Simulation summary

With HSE06 hybrid DFT, we obtain for a substitutional Sb impurity at the N site (SbN) in hexagonal GaN (charge +2, spin 1, about C1 symmetry, nucleus: Ga with 3 N at 1.91 to 1.92 Å and 1 Sb at 2.44 Å, 2.44 Å from the atom with the most spin) (remark: the ground state is unsure) a ⁶⁹Ga quadrupolar coupling constant C$_{Q}$ of 27.0 MHz, an asymmetry parameter η of 0.29, a Voronoi spin population of the atom of 0.019 electrons, a PAW-sphere s spin population of the atom of -0.004 electrons and a d-projected spin magnetization within the atom's PAW sphere of 0.008 electrons. Calculations on the gas-phase dissociative ionization e⁻ + TaCl5(py) → TaCl4(py) + Cl⁺ + 2 e⁻ (py: pyridine) with B2GP-PLYP-D3(BJ)//ωB97X-D3(BJ) (remark: not checked against measurements) yield a 0 K thermochemical threshold energy of 16.74 eV. With RPBE-D3//r2SCAN+rVV10, we obtain for BCl$_{3}$ on fluorinated β-Ga$_{2}$O$_{3}$(010) (2.9 terminal F and 8.7 bridging F per nm²) (molecular adsorption, coverage 0.73 nm⁻²) (remark: not checked against measurements; the surface is metastable, as it has a lower form) an adsorption energy, negative when adsorption is favourable of -0.92 eV. With CCSD(T)//PBE0-D3(BJ), we obtain for the gas-phase reaction Al(CH3CH(CH2)CH3)2(N(CH3)2) → AlH(CH3CH(CH2)CH3)(N(CH3)2) + CH3C(CH2)CH3 (remark: the same calculation in ωB97M-V missed its lab check on main-group barriers) a ΔH‡(298 K), single step of 140.8 kJ/mol. Calculations on the Al-N pair (AlGa–NO) in monoclinic InGaZnO$_{4}$ in P2/m (cation-ordered supercell, global-minimum configuration found per charge state) with r2SCAN meta-GGA (remark: the pair may not be bound; not checked against measurements) yield a ΔV$_{rel}$ (q = -1, E$_{F}$ = E$_{V}$) of -2.3 Å^3, a relaxation volume of the defect with charge -1, electron chemical potential at the CBM of -5.4 Å^3, a change in formation energy per unit tensile biaxial strain in the (001) plane for charge state -1 with the Fermi level at the valence band maximum of -9 meV/% and a dE^f/dε under [100] uniaxial tension, charge state -1, E$_{F}$ = E$_{V}$ of 10 meV/%. Calculations on an isolated neutral P–Sn atom pair (lowest-energy state found, μ > 0 for Sn(δ+) polarity) with scalar-relativistic r2SCAN yield an electric dipole moment at an internuclear distance of 0.25 Å of -0.34 D, an electric dipole moment at an internuclear distance of 0.3 Å of -1.39 D, an electric dipole moment at an internuclear distance of 0.35 Å of -1.90 D, an electric dipole moment at an internuclear distance of 0.4 Å of -1.89 D, an electric dipole moment at an internuclear distance of 0.45 Å of 0.23 D and an electric dipole moment at an internuclear distance of 0.5 Å of -1.55 D. Calculations on hydrogenation of the surface acac ligand to Hacac* by CH$_{3}$CH$_{2}$OH*, leaving CH$_{3}$CH$_{2}$O*, on Ni(111) (Hacac: acetylacetone (enol), acac: acetylacetonate) with harmonic transition-state theory on RPBE//rev-vdW-DF2 (remark: a lower minimum lies just before the saddle) yield a log10(k$_{f}$/s⁻¹) at 200 °C, per site at unit coverages of 8.8, a log10(k$_{f}$/s⁻¹) at 300 °C, per site at unit coverages of 9.4 and a log10(k$_{f}$/s⁻¹) at 400 °C, per site at unit coverages of 9.8. Calculations on gaseous Si(CF3)3⁺ (singlet, rearranged, cation of: tris(trifluoromethyl)silicon) with ωB97X-D3(BJ) yield a ZPVE of 1.179 eV. With r2SCAN+rVV10, we obtain for the polar Pca2₁ phase of Hf$_{0.5}$Zr$_{0.5}$O$_{2}$ with 6.25 cat.% Al and compensating vacancies on 1.56% of O sites ((111) film, +1% biaxial strain, Hf$_{15}$Zr$_{15}$Al$_{2}$O$_{63}$ SQS cell, homogeneous polarization switching via the tetragonal phase) (remark: the tetragonal structure is distorted) a cell volume per cation at the saddle point of 33.74 Å^3 and a calculated band-gap energy (at the transition state) of 4.0 eV. With CCSD(T)//ωB97X-D3(BJ), we obtain for gaseous SiMe(OMe)2 (name: dimethoxo(methyl)silicon) (remark: not checked against measurements) a first vertical ionization energy of 7.39 eV, an adiabatic ionization energy (AIE) of 5.92 eV, a VEA of 0.50 eV, an adiabatic electron affinity of 1.18 eV and a VDE of the anion of 1.92 eV. Calculations on an O atom (neighbours Ga at 1.88 Å (which has 5 O), In at 2.05 Å (6 O), In at 2.32 Å (7 O)) in a-In-Ga-O (cation ratio In:Ga = 1:1) (quenched, defect-free, sample ID 1, 1 eV broadening applied, energy calibrant: measured ZnO peak) with LAK with a full core hole on r2SCAN geometries (remark: not checked against measurements; a learned potential made the glass) yield an absolute height of the 1st of 2 peaks in the oxygen K-edge absorption spectrum of 1.21 Mb and a σ$_{abs}$ at O K-edge peak 2 of 2 of 0.55 Mb. With HSE06 ΔSCF on r2SCAN+rVV10 geometries, we obtain for a C atom (in C3H9AlNO; bonded to H, O and 2 C) of the adsorbed product of the step N-AlMe(OiPr)* + NH3 → N-Al(NH2)(OiPr)* + CH4 (earlier: AlMe2(OiPr) monomer binds at N-H and loses Me as CH4) on (10-10) surface of AlN with one NH$_{2}$ group bound to each outermost aluminum atom and one hydrogen atom to each outermost nitrogen atom (at a coverage of 1.08/nm²) (remark: not checked against measurements; the product may have lower forms) a shift in carbon 1s binding energy from that of carbon bonded to H, O and 2 C in an isolated AlMe2(OiPr) molecule of -0.94 eV.